Relaxed structures from a DFT study of S on O's site near the interface of amorphous HfO2 on monolayer MoS2

They can include metastable forms and reference structures, such as a clean host or a free molecule. Learned potentials proposed many of the starting structures, and made any amorphous part.

A periodic cell (H8Hf46Mo16O95S33), relaxed in HSE06+D3(BJ):
198
Lattice="12.6898 0 0 0 10.9897 0 0 0 19.6023" pbc="T T T"
S 1.317 1.363 1.541
S 4.47 1.368 1.545
S 7.644 1.365 1.521
S 10.839 1.373 1.548
S 6.056 4.107 1.53
S 9.257 4.1 1.532
S 12.431 4.101 1.536
S 10.841 6.845 1.504
S 1.325 6.855 1.534
S 7.647 6.859 1.516
S 2.909 9.619 1.536
S 9.245 9.628 1.539
S 12.44 9.612 1.504
S 2.893 4.106 1.571
S 4.458 6.873 1.564
S 6.058 9.613 1.55
Mo 9.241 5.946 3.045
Mo 10.851 8.683 3.03
Mo 12.421 0.435 3.068
Mo 2.892 0.45 3.088
Mo 6.065 0.452 3.077
Mo 9.233 0.46 3.064
Mo 1.31 3.187 3.096
Mo 4.487 3.194 3.087
Mo 7.654 3.199 3.054
Mo 10.84 3.205 3.082
Mo 2.897 5.943 3.093
Mo 6.07 5.945 3.062
Mo 12.424 5.941 3.06
Mo 1.321 8.688 3.06
Mo 4.483 8.7 3.089
Mo 7.647 8.685 3.057
S 9.254 9.58 4.549
S 1.289 1.343 4.609
S 4.483 1.362 4.623
S 7.647 1.376 4.605
S 10.816 1.355 4.604
S 2.909 4.109 4.634
S 6.083 4.12 4.6
S 9.236 4.126 4.596
S 12.417 4.131 4.615
S 1.311 6.862 4.612
S 4.498 6.86 4.614
S 7.661 6.861 4.59
S 10.822 6.861 4.572
S 2.89 9.603 4.621
S 6.08 9.607 4.621
S 12.424 9.581 4.575
H 9.08 10.076 6.651
H 11.344 7.388 6.928
H 9.105 3.337 7.035
O 2.446 1.875 7.13
O 12.104 2.532 7.259
O 11.961 10.624 7.27
O 9.208 10.752 7.32
H 6.335 5.403 7.399
O 12.199 7.483 7.357
Hf 10.777 1.152 7.51
O 6.688 6.3 7.505
O 3.599 6.664 7.468
O 1.599 4.734 7.577
O 5.349 3.881 7.742
O 9.051 2.779 7.824
O 4.313 9.735 7.852
O 1.931 9.711 8.005
O 5.181 1.051 8.208
Hf 1.098 2.794 8.224
Hf 3.629 4.803 8.164
O 11.116 4.96 8.244
Hf 3.098 0.432 8.306
Hf 12.679 9.252 8.434
Hf 0.156 5.817 8.544
O 7.573 8.977 8.451
Hf 6.601 2.554 8.567
Hf 3.288 8.138 8.68
Hf 5.99 10.194 8.833
O 1.31 7.476 9.093
O 7.525 0.645 9.195
Hf 7.219 7.045 9.202
O 1.073 1.127 9.306
O 9.156 6.44 9.321
O 10.493 0.721 9.415
O 2.98 3.226 9.4
O 7.589 4.376 9.405
O 10.717 8.848 9.39
Hf 9.115 10.069 9.379
Hf 9.684 4.405 9.468
O 5.3 8.007 9.573
O 0.697 4.247 9.985
O 3.55 5.695 9.98
O 3.172 0.135 10.311
O 6.088 2.537 10.429
O 12.133 6.52 10.388
O 0.465 9.66 10.384
O 11.164 3.225 10.54
O 3.075 8.24 10.838
O 8.456 8.555 10.818
O 5.807 10.565 10.759
Hf 10.189 7.361 10.896
O 8.637 2.674 10.961
O 6.588 6.197 11.015
Hf 1.172 0.472 11.193
Hf 2.499 4.013 11.167
Hf 0.878 7.852 11.208
Hf 10.356 1.583 11.293
O 10.166 5.331 11.32
Hf 4.626 6.823 11.342
O 8.907 10.951 11.287
Hf 7.136 1.052 11.388
Hf 7.138 4.165 11.424
Hf 12.095 4.725 11.67
Hf 4.05 10.121 11.828
O 1.382 5.618 11.945
O 1.708 2.327 12.056
S 4.806 4.204 12.136
O 11.617 8.22 12.101
O 12.049 0.749 12.185
O 5.278 8.532 12.437
O 2.113 10.275 12.515
Hf 8.251 9.3 12.747
O 4.55 0.574 13.026
O 6.956 2.408 12.979
O 9.251 7.408 12.987
O 8.227 4.708 13.082
O 1.45 7.939 13.076
O 7.132 10.876 13.152
O 9.836 1.747 13.27
O 3.719 6.635 13.264
O 12.287 3.628 13.357
O 9.942 9.853 13.504
O 2.665 4.135 13.698
O 12.129 6.175 13.683
Hf 1.738 6.12 14.022
Hf 11.023 7.987 14.041
Hf 11.169 0.391 14.132
Hf 1.304 2.657 14.146
Hf 8.536 3.035 14.3
O 5.973 6.002 14.31
Hf 5.039 7.836 14.337
Hf 5.888 0.932 14.4
Hf 8.029 6.313 14.432
O 7.199 8.349 14.403
Hf 1.588 9.498 14.399
O 12.236 9.629 14.517
Hf 4.536 4.559 14.616
O 1.683 0.584 14.672
O 3.539 9.133 14.853
O 4.773 2.541 15.161
Hf 11.529 4.831 15.227
O 9.974 6.238 15.17
O 12.426 1.804 15.342
O 0.873 4.597 15.361
O 1.295 7.575 15.41
O 7.502 1.828 15.54
O 10.175 3.306 15.474
O 7.797 4.561 15.542
O 3.305 5.834 15.614
O 5.714 10.341 15.62
O 10.168 0.572 15.798
O 9.949 8.755 15.883
O 2.244 2.641 16.112
O 5.224 7.879 16.383
O 11.962 6.535 16.508
O 7.828 6.988 16.507
Hf 7.045 8.96 16.588
Hf 1.264 0.757 16.711
O 5.241 4.545 16.673
O 1.625 9.711 16.655
Hf 3.863 9.525 16.861
Hf 11.214 2.114 17.038
Hf 4.208 2.46 17.125
Hf 10.153 7.167 17.135
O 11.801 4.093 17.202
O 8.066 10.572 17.168
O 3.317 0.56 17.306
Hf 1.193 4.015 17.316
Hf 0.798 7.753 17.282
Hf 10.246 10.228 17.344
O 12.055 0.162 17.4
Hf 7.188 5.116 17.354
Hf 7.729 1.595 17.507
Hf 3.746 5.997 17.549
O 3.028 7.943 17.838
O 5.786 1.582 17.939
O 1.592 5.944 17.932
O 11.602 8.512 17.947
O 0.537 2.233 18.013
O 3.208 3.994 18.096
O 5.617 9.566 18.129
O 9.726 1.314 18.184
O 7.786 3.473 18.162
O 9.152 5.691 18.236
O 8.965 8.57 18.269
H 5.778 10.47 18.432
O 5.66 6.138 18.544
H 9.538 4.906 18.631
H 5.838 6.92 19.069
H 8.865 8.485 19.218

A periodic cell (H8Hf46Mo16O95S33, charge +3, net moment 1 μB), relaxed in HSE06+D3(BJ):
198
Lattice="12.6898 0 0 0 10.9897 0 0 0 19.6023" pbc="T T T"
S 1.197 1.341 1.522
S 4.362 1.349 1.53
S 7.54 1.354 1.518
S 10.717 1.362 1.547
S 5.955 4.095 1.517
S 9.143 4.095 1.535
S 12.309 4.085 1.524
S 1.208 6.834 1.514
S 4.357 6.848 1.541
S 7.548 6.85 1.517
S 10.721 6.837 1.508
S 2.796 9.595 1.52
S 5.952 9.6 1.55
S 9.127 9.614 1.536
S 12.313 9.593 1.496
S 2.779 4.084 1.552
Mo 7.543 3.187 3.048
Mo 5.962 5.93 3.047
Mo 9.129 5.936 3.049
Mo 12.308 5.927 3.044
Mo 1.205 8.667 3.038
Mo 10.732 8.673 3.03
Mo 2.777 0.431 3.066
Mo 5.954 0.44 3.064
Mo 9.119 0.446 3.06
Mo 12.302 0.42 3.051
Mo 1.195 3.165 3.073
Mo 4.376 3.176 3.064
Mo 10.723 3.194 3.074
Mo 2.786 5.922 3.066
Mo 4.369 8.677 3.069
Mo 7.536 8.675 3.056
S 1.177 1.323 4.574
S 4.368 1.347 4.597
S 10.703 1.346 4.592
S 7.535 1.363 4.595
S 2.798 4.09 4.601
S 5.967 4.104 4.581
S 9.123 4.112 4.593
S 12.308 4.117 4.589
S 1.202 6.842 4.581
S 4.383 6.838 4.587
S 7.544 6.848 4.584
S 10.716 6.848 4.568
S 2.777 9.581 4.592
S 5.96 9.594 4.604
S 9.137 9.575 4.556
S 12.314 9.569 4.557
H 8.959 10.146 6.699
H 11.34 7.412 6.918
O 2.288 1.882 6.979
H 8.971 3.434 7.066
O 11.96 2.63 7.189
O 11.86 10.741 7.212
O 12.197 7.555 7.331
H 6.383 5.506 7.441
O 9.104 10.827 7.36
Hf 10.653 1.241 7.509
O 1.604 4.852 7.56
O 6.732 6.402 7.574
O 3.585 6.801 7.57
O 5.411 4.026 7.768
O 8.941 2.881 7.861
O 4.296 9.97 7.866
Hf 0.999 2.902 8.048
O 1.893 9.933 7.992
Hf 3.662 4.907 8.129
Hf 3.099 0.697 8.335
O 5.172 1.25 8.289
O 11.164 5.083 8.312
Hf 12.643 9.376 8.334
O 7.543 9.088 8.543
Hf 0.195 5.948 8.59
Hf 3.231 8.39 8.618
Hf 6.603 2.714 8.7
Hf 5.979 10.359 8.867
O 3.022 3.15 9.133
O 1.274 7.675 9.076
O 7.488 0.8 9.293
O 1.049 1.368 9.325
O 9.155 6.521 9.348
Hf 7.235 7.141 9.269
O 10.449 0.802 9.427
O 10.716 8.895 9.38
Hf 9.128 10.115 9.422
Hf 9.715 4.497 9.507
O 7.609 4.442 9.561
O 5.28 8.136 9.555
O 0.719 4.286 9.921
O 3.608 5.517 10.081
O 0.356 9.863 10.274
O 3.127 0.273 10.362
O 12.298 6.581 10.519
O 5.996 2.728 10.626
O 11.151 3.276 10.585
O 3.049 8.343 10.74
O 5.738 10.712 10.791
Hf 2.472 3.881 10.909
Hf 10.257 7.405 10.924
O 8.491 8.566 10.871
O 6.451 6.167 11.045
Hf 1.139 0.558 11.143
O 8.593 2.712 11.074
Hf 4.585 6.998 11.214
Hf 0.849 8.149 11.19
Hf 10.351 1.636 11.33
O 10.208 5.403 11.29
O 8.904 10.983 11.324
Hf 7.14 1.113 11.461
Hf 7.128 4.215 11.559
Hf 12.146 4.748 11.761
Hf 4.025 10.214 11.865
O 1.754 2.324 12.106
O 11.64 8.369 12.117
O 12.047 0.787 12.194
O 1.502 5.178 12.189
O 5.276 8.622 12.39
O 1.974 10.126 12.397
S 4.403 3.51 12.53
Hf 8.322 9.322 12.784
O 9.31 7.405 13.029
O 1.452 7.76 13.026
O 6.947 2.437 13.091
O 8.348 4.666 13.14
O 3.834 6.636 13.077
O 4.482 0.502 13.219
O 7.138 10.876 13.158
O 9.845 1.699 13.322
O 12.258 3.52 13.397
O 11.909 6.063 13.453
O 9.998 9.842 13.565
O 3.335 3.942 13.802
Hf 2.106 6.045 13.98
O 6.091 5.999 14.046
Hf 11.248 0.337 14.12
Hf 1.373 2.578 14.147
Hf 11.109 7.92 14.079
Hf 5.134 7.811 14.259
Hf 1.66 9.391 14.345
Hf 8.597 2.965 14.364
Hf 8.111 6.308 14.432
O 7.254 8.343 14.401
Hf 5.944 0.856 14.491
O 1.703 0.506 14.62
O 12.321 9.551 14.556
O 3.644 9.13 14.772
Hf 5.152 4.436 14.949
Hf 11.625 4.761 15.076
O 1.092 4.529 15.162
O 9.958 6.028 15.236
O 12.507 1.786 15.334
O 1.629 7.465 15.346
O 4.966 2.42 15.417
O 10.196 3.295 15.534
O 7.451 4.479 15.503
O 7.606 1.727 15.604
O 3.683 5.747 15.566
O 5.793 10.313 15.728
O 10.273 0.538 15.809
O 9.966 8.672 15.879
O 2.33 2.53 16.087
O 12.057 6.722 16.065
O 5.324 7.836 16.294
O 7.89 6.902 16.496
Hf 7.153 8.889 16.602
O 1.715 9.631 16.582
Hf 1.319 0.679 16.682
Hf 3.97 9.453 16.821
Hf 11.286 2.102 17.03
O 5.353 4.46 16.958
O 11.942 4.161 17.071
Hf 10.283 7.085 17.091
Hf 1.3 3.949 17.218
Hf 0.911 7.713 17.161
O 8.163 10.508 17.21
Hf 4.263 2.314 17.297
Hf 10.322 10.182 17.332
O 12.144 0.099 17.39
O 3.363 0.458 17.365
Hf 7.307 5.102 17.459
Hf 7.808 1.524 17.579
Hf 3.83 5.95 17.568
O 1.656 5.902 17.779
O 3.14 7.886 17.816
O 11.736 8.352 17.914
O 0.57 2.218 17.96
O 5.879 1.532 18.1
O 7.96 3.427 18.142
O 3.225 3.936 18.113
O 9.833 1.252 18.191
O 9.093 8.481 18.243
O 5.725 9.365 18.154
O 9.274 5.668 18.27
O 5.757 6.216 18.555
H 5.904 10.212 18.579
H 9.655 4.876 18.657
H 5.904 7.088 18.933
H 8.997 8.339 19.186

A periodic cell (H16Hf92Mo32O191S65, charge +2), relaxed in HSE06+D3(BJ):
396
Lattice="12.6898 10.9897 0 -12.6898 10.9897 0 0 0 19.6023" pbc="T T T"
S 1.252 1.377 1.521
S -3.501 4.126 1.535
S -0.329 4.122 1.525
S -5.102 6.885 1.53
S -1.92 6.874 1.518
S 1.258 6.875 1.522
S 4.398 6.881 1.544
S 7.595 6.87 1.516
S -9.838 9.631 1.526
S -0.326 9.641 1.523
S 2.84 9.639 1.53
S 5.993 9.634 1.544
S 9.179 9.639 1.524
S -8.277 12.371 1.543
S -5.093 12.368 1.542
S 4.403 12.376 1.542
S 7.577 12.377 1.513
S 10.767 12.385 1.534
S -6.685 15.107 1.529
S 5.995 15.117 1.534
S -1.912 17.844 1.508
S 1.259 17.854 1.522
S -0.318 20.612 1.488
S 2.83 4.12 1.56
S -6.685 9.634 1.568
S -3.51 9.653 1.561
S -1.91 12.38 1.585
S 1.247 12.367 1.559
S -3.488 15.102 1.553
S -0.326 15.1 1.55
S 2.826 15.106 1.563
S 4.406 17.879 1.559
Mo -0.34 0.45 3.044
Mo 7.583 8.702 3.048
Mo 9.165 11.465 3.049
Mo -1.905 19.689 3.022
Mo 1.257 19.693 3.044
Mo -1.917 3.222 3.075
Mo 1.242 3.201 3.078
Mo -6.683 5.962 3.069
Mo -3.514 5.964 3.058
Mo -0.329 5.96 3.054
Mo 2.832 5.958 3.078
Mo 6.007 5.96 3.053
Mo -8.271 8.715 3.089
Mo -5.102 8.706 3.078
Mo -1.906 8.705 3.054
Mo 1.257 8.704 3.055
Mo 4.418 8.712 3.074
Mo -0.328 11.445 3.1
Mo -9.865 11.455 3.075
Mo -6.687 11.462 3.087
Mo -3.516 11.467 3.098
Mo 2.831 11.456 3.091
Mo 6 11.46 3.07
Mo -8.267 14.199 3.079
Mo -5.096 14.205 3.07
Mo -1.911 14.214 3.109
Mo 1.25 14.194 3.106
Mo 4.422 14.201 3.085
Mo 7.59 14.205 3.056
Mo -0.327 16.948 3.063
Mo 2.835 16.947 3.08
Mo -3.51 16.953 3.056
S 9.188 9.6 4.54
S 1.213 1.353 4.581
S -3.515 4.136 4.6
S -0.334 4.146 4.6
S 2.843 4.126 4.621
S -5.095 6.874 4.603
S -1.925 6.871 4.582
S 1.252 6.876 4.602
S 4.432 6.874 4.598
S 7.591 6.882 4.587
S -9.87 9.621 4.61
S -6.682 9.626 4.63
S -3.5 9.599 4.586
S -0.317 9.591 4.591
S 2.833 9.611 4.613
S 6.013 9.622 4.608
S -8.281 12.37 4.619
S -5.111 12.387 4.625
S -1.931 12.37 4.64
S 1.245 12.355 4.633
S 4.425 12.369 4.622
S 7.587 12.378 4.598
S 10.748 12.357 4.588
S -6.678 15.13 4.598
S -3.519 15.139 4.616
S -0.324 15.145 4.63
S 2.85 15.122 4.631
S 6.018 15.122 4.604
S -1.926 17.875 4.575
S 1.255 17.874 4.601
S 4.426 17.864 4.615
S -0.329 20.592 4.559
H 9.007 10.103 6.648
H -3.698 10.174 6.718
H -1.37 7.4 6.901
H -1.312 18.444 6.867
O -10.387 12.834 7.012
H -3.721 3.442 7.116
H -3.651 14.39 7.077
O -0.733 2.61 7.198
O -0.807 10.7 7.247
O 2.481 13.055 7.207
O 11.891 10.727 7.256
O 9.132 10.772 7.326
O -0.473 18.565 7.321
O -0.536 7.51 7.367
O -3.552 10.833 7.402
O -0.627 13.601 7.368
H -6.313 16.424 7.447
Hf 10.655 12.201 7.491
H 6.309 16.5 7.455
O 1.562 4.801 7.586
O 6.75 6.32 7.575
O -5.975 6.379 7.594
O 3.579 6.723 7.555
Hf -1.964 12.226 7.553
O 1.644 15.812 7.619
O 3.648 17.698 7.693
O 4.296 9.856 7.838
O 5.346 14.944 7.808
O -7.294 14.955 7.792
O -8.38 9.92 7.878
O -3.672 13.847 7.88
O 8.904 13.844 7.883
O 1.891 9.84 7.956
O -10.781 9.881 8.021
Hf 0.993 2.842 8.067
Hf 3.635 4.838 8.118
O 5.175 12.142 8.244
O -1.604 16.106 8.241
Hf -9.59 11.624 8.35
Hf 3.09 11.57 8.321
O -7.524 12.188 8.332
Hf 1.06 13.907 8.324
Hf 3.626 15.8 8.312
O -1.602 5.006 8.411
Hf -0.051 9.329 8.372
Hf -0.029 20.334 8.367
O 7.546 9.017 8.494
Hf 0.121 5.882 8.598
Hf 3.221 8.3 8.614
O -5.132 9.065 8.553
Hf 6.6 13.645 8.65
Hf 0.175 16.892 8.561
Hf -9.43 8.327 8.656
Hf -6.1 13.649 8.728
Hf 5.983 10.295 8.816
Hf -6.715 10.298 8.915
O 1.259 7.602 9.078
O 1.307 18.59 9.077
O 3.001 3.105 9.158
O 7.506 11.701 9.232
O 1.019 1.303 9.336
Hf -5.468 7.113 9.293
Hf 7.219 7.099 9.262
O -5.204 11.758 9.326
O 1.1 12.181 9.312
O -3.564 6.475 9.418
O -1.977 8.863 9.411
Hf -3.557 10.099 9.442
Hf 9.108 10.08 9.389
O 10.434 11.759 9.404
O -3.559 17.46 9.392
O -1.973 19.865 9.387
O 5.273 8.04 9.545
O -2.216 11.747 9.464
Hf -2.953 15.453 9.484
Hf -3.077 4.441 9.628
O -7.383 8.184 9.61
O 2.987 14.252 9.583
O -5.061 15.355 9.569
O 7.495 15.421 9.58
O 0.7 4.237 9.947
O 0.561 15.303 9.868
O 3.609 5.468 10.068
O 3.724 16.574 10.212
O 0.394 9.812 10.309
O 3.178 11.168 10.332
O 0.406 20.759 10.329
O -9.561 11.258 10.376
O -0.417 6.543 10.521
O 5.974 13.557 10.521
O -0.449 17.583 10.46
O -1.554 3.249 10.624
O -1.561 14.205 10.564
O 3.05 8.273 10.738
O 5.785 10.6 10.746
O -6.7 13.689 10.653
O -9.63 8.359 10.773
O 8.464 8.535 10.84
O -6.94 10.687 10.843
Hf 2.46 3.851 10.922
O -4.204 8.569 10.898
Hf -2.44 18.366 10.909
O 6.455 6.11 11.047
Hf -2.455 7.379 10.962
O 8.572 13.663 11.005
O -6.199 6.259 11.092
O -4.096 13.653 11.128
Hf 4.581 6.932 11.216
Hf 0.843 8.085 11.189
Hf -11.566 11.511 11.168
Hf 1.207 11.545 11.183
Hf 0.885 19.014 11.186
Hf -8.064 7.04 11.306
O 8.892 10.938 11.293
Hf 10.316 12.591 11.3
O -2.411 16.357 11.307
O -2.47 5.38 11.367
O -3.784 10.967 11.356
Hf 7.124 12.071 11.402
Hf -2.328 12.582 11.361
Hf -5.548 12.079 11.503
Hf 2.996 14.997 11.473
Hf -5.538 15.166 11.57
Hf 6.861 15.172 11.569
Hf -0.464 15.691 11.632
Hf -0.541 4.719 11.763
Hf 4.067 10.169 11.846
Hf -8.681 10.236 11.905
O 1.527 16.377 11.991
O 1.746 2.305 12.124
O -1.048 8.33 12.131
O 1.83 13.301 12.097
O -1.036 19.291 12.122
O -0.664 0.766 12.179
O 1.516 5.194 12.169
O -0.602 11.772 12.223
O 4.922 15.219 12.315
O 5.303 8.568 12.379
O 2.041 10.125 12.412
O -7.486 8.643 12.523
O -10.67 10.237 12.487
S -8.297 14.499 12.544
Hf 8.298 9.313 12.742
Hf -4.374 9.302 12.822
O -3.387 7.4 13.032
O 1.474 7.769 13.027
O 6.894 13.408 13.035
O -3.375 18.388 12.993
O 1.529 18.864 13.038
O -4.484 4.681 13.054
O 3.831 6.611 13.089
O 7.131 10.864 13.133
O 4.531 11.574 13.064
O -5.751 13.431 13.118
O -4.317 15.647 13.147
O 3.784 17.539 13.135
O -5.528 10.88 13.214
O -8.183 11.519 13.246
O 9.814 12.69 13.281
O -0.4 3.514 13.409
O -2.813 12.678 13.358
O -0.369 14.584 13.362
O -0.703 6.065 13.473
O 9.977 9.848 13.521
O -2.687 9.825 13.578
O 2.818 15.011 13.696
O -0.491 17.152 13.669
O 3.322 3.932 13.817
Hf 2.083 6.047 13.982
O 6.102 5.981 14.049
Hf 1.819 17.057 13.992
Hf -1.596 18.953 14.044
Hf -1.591 7.895 14.102
Hf 11.2 11.364 14.106
Hf 1.339 13.592 14.129
Hf 1.386 2.573 14.173
O -6.642 5.967 14.205
Hf -1.422 11.305 14.161
Hf 5.135 7.791 14.256
Hf 1.667 9.395 14.342
Hf 8.564 14.015 14.294
Hf -4.609 6.284 14.427
Hf -7.648 7.746 14.353
O -5.482 8.323 14.424
O 7.264 8.323 14.38
Hf 5.937 11.893 14.421
Hf -4.083 13.939 14.376
Hf -4.566 17.297 14.425
Hf 1.625 20.43 14.402
Hf -6.744 11.824 14.539
Hf 4.674 15.464 14.458
O -0.41 20.6 14.531
O -0.362 9.524 14.565
O 1.675 11.492 14.608
O 3.661 9.143 14.736
O -10.939 11.52 14.694
O -9.121 9.076 14.883
Hf -7.546 15.42 14.95
Hf -1.058 4.77 15.076
O 4.833 13.493 15.127
O 1.1 4.532 15.181
O -2.69 6.104 15.18
Hf -1.08 15.765 15.199
O -2.663 17.138 15.179
O -0.174 1.773 15.336
O 1.633 7.47 15.35
O -0.223 12.769 15.35
O 0.972 15.537 15.321
O -2.453 3.282 15.448
O -7.724 13.408 15.439
O 1.352 18.519 15.381
O -4.874 4.519 15.526
O 7.562 12.777 15.537
O -5.204 15.475 15.505
O 3.466 16.83 15.472
O 3.692 5.758 15.566
O -5.08 12.707 15.627
O -2.514 14.304 15.556
O -6.954 10.274 15.744
O 5.801 10.329 15.661
O -2.436 11.501 15.828
O 10.249 11.55 15.799
O -2.695 8.668 15.898
O 9.977 8.712 15.869
O 2.335 2.554 16.125
O -0.615 6.711 16.102
O 2.294 13.545 16.08
O 5.344 7.852 16.283
O -7.435 7.784 16.385
O -4.817 6.931 16.507
O 7.914 6.903 16.48
O -0.66 17.482 16.475
Hf -5.597 8.866 16.63
Hf 7.158 8.917 16.576
O 1.732 9.635 16.576
O 5.308 15.496 16.602
O -11.024 9.664 16.658
Hf -11.388 11.697 16.733
Hf 1.339 11.673 16.673
Hf 3.987 9.496 16.788
Hf -8.779 9.46 16.891
Hf -1.425 2.135 17.009
O -7.323 15.459 16.951
O -0.758 4.178 17.066
Hf -2.415 7.066 17.099
Hf -1.395 13.032 17.069
Hf 4.276 13.423 17.085
Hf -2.449 18.127 17.127
Hf 1.3 3.975 17.24
Hf 0.914 7.726 17.17
O -4.554 10.467 17.211
O 8.146 10.551 17.171
O 3.397 11.486 17.24
O -0.795 15.025 17.178
Hf -5.459 5.07 17.349
Hf 10.307 10.218 17.334
Hf -8.43 13.317 17.32
Hf 1.269 14.933 17.287
Hf 0.869 18.69 17.261
Hf -2.367 10.145 17.358
O -0.54 11.048 17.386
O 12.108 11.152 17.412
O -9.346 11.473 17.423
Hf 7.776 12.559 17.51
Hf -5.365 16.082 17.458
Hf 3.831 16.942 17.453
Hf 3.844 5.979 17.57
Hf -4.874 12.483 17.601
O 1.672 5.925 17.796
O 3.166 7.909 17.795
O 1.674 16.871 17.839
O 3.07 18.871 17.822
O -0.949 8.341 17.932
O 5.833 12.555 17.92
O -1.027 19.474 17.912
O 0.557 2.259 17.982
O 0.605 13.142 17.992
O 3.281 14.946 18.036
O 3.238 3.965 18.118
O 5.726 9.42 18.115
O -6.808 12.515 18.099
O -4.722 14.399 18.127
O -3.463 5.635 18.21
O 9.002 8.523 18.235
O -7.015 9.383 18.184
O -2.868 12.182 18.221
O 9.795 12.315 18.157
O 7.842 14.428 18.165
O -3.563 8.467 18.285
O -3.418 16.657 18.266
O 5.78 6.213 18.544
H 5.901 10.27 18.535
O 5.687 17.051 18.531
H -6.825 10.23 18.604
H -3.128 4.856 18.658
H -3.002 15.892 18.672
H 5.941 7.044 19.001
H -6.848 6.822 19.095
H -3.627 8.299 19.226
H 8.874 8.472 19.184
